First-principles data

Calculations on As4Hf2Pd4Ti [Pm] with DFT-r2SCAN yield a states at Fermi level with spin-orbit coupling of 0.13 per eV per atom.
Calculations on Rh3Ta2Zn [P-3m1] with DFT-r2SCAN yield a mean Bader charge (Ta) of 1.33 e, a mean Bader charge (Rh) of -1.00 e and a mean Bader charge (Zn) of 0.34 e.